DFT results

[MACE-MPA-0 (machine-learned potential)] CoNi7Si2 [I4/mmm] (remark: not the ground state): elastic stiffness coefficient c44 = 84.35 GPa, Poisson's ratio (Voigt–Reuss–Hill average) = 0.342, longitudinal wave speed c_L in a polycrystal = 5.936 km s⁻¹, S-wave velocity of the polycrystalline material = 2.906 km s⁻¹, Θ_D (elastic) = 425.5 K
[r2SCAN+D3(BJ)] Ca₂Ir₄InGe₃ [P4̄m2, #115], under uniaxial strain of -2.4% in the [001] direction: V/N = 18.4 A^3/atom